Computed values

Q: What does rev-vdW-DF2 give for CH$_3$OH on the Al-terminated (110) surface of D0₂₃ ZrAl$_3$?
A: The shortest bond from adsorbate O to surface Al is 2.03 Å, the C-H bond length within the adsorbate is 1.10 Å, the C-O bond length within the adsorbate is 1.46 Å and the O-H bond length within the adsorbate is 0.99 Å.